Simulation summary

| formula | symmetry | method | mean atomic volume [Å^3/atom] |
|---|---|---|---|
| Ba4Sc3O10 | I4/mmm | r2SCAN | 15.4 |
| Rb2TeCl4 | I4/mmm | r2SCAN+rVV10 | 32.9 |
| Al7V24BO72 | P-1 | r2SCAN | 14.4 |
| LaMo2SbO9 | C2/c | HSE06 | 17.4 |